r2SCAN gives an added Sb atom in cubic CoSi2 [Fm-3m] (having taken the site of one Si, which it pushed off) (remark: not checked against measurements; a lower pair with a displaced host atom isn't counted; probably only metastable against splitting into two defects) a formation energy relative to that of Sb's most stable site (extreme Co-rich limit, where a native defect costs no energy) of 1.97 eV, a formation energy relative to that of Sb's most stable site (extreme Si-rich limit, where a native defect costs no energy) of 1.51 eV and a formation energy relative to that of Sb's most stable site (chemical potentials midway between their two extremes) of 1.74 eV.